{"formula": "reaction Ti(N(CH3)2)2Cl* → Ti(N(CH3)2)Cl* + N(CH3)2* on N/Ti-terminated TiN(100)", "xc": "RPBE//rev-vdW-DF2", "remark": "this method puts whole depositions too far uphill", "ΔEr (each adsorbed species calculated separately) [eV]": 0.52}
{"formula": "interstitial hydrogen near the interface of a HfO2 layer on In-terminated InAs(001)", "case": "1.8 Å into the InAs from interface 1, the upper cation-terminated (001) face of InAs against HfO2, bonded to 1 O at charge +1, bonded to 1 In at charge -1", "xc": "TASK", "remark": "one site in one model; its depth differs with its charge; the same calculation in HSE06 missed its lab check", "U_eff (q = 0) [eV]": -2.10}
{"formula": "GaInO4Zn", "sg": "P2/m, No. 10", "case": "Mn-on-Ga substitution, Ga and Zn ordered in rows, charge -1, spin 5/2, about Cs symmetry, nucleus: Zn with 4 O at 1.93 to 2.01 Å, 3.33 Å from the atom with the most spin, mean of 2 alike", "xc": "r2SCAN on HSE06 geometries", "remark": "the isotropic part lacks core polarization", "isotropic part of the zinc-67 hyperfine coupling [MHz]": 1.46, "axial hyperfine parameter b(⁶⁷Zn) (where A∥ = a + 2b) [MHz]": 0.13}
{"formula": "MgZn3Se4", "sg": "P-43m", "case": "Ga on Mg's site, an ordered alloy, with the pure elements as reservoirs", "xc": "r2SCAN with HSE06 band edges", "remark": "not checked against measurements", "E_form (EF at midgap) [eV]": 1.38, "thermodynamically stable charge state at EF = E_VBM + Eg/2 [e]": 1}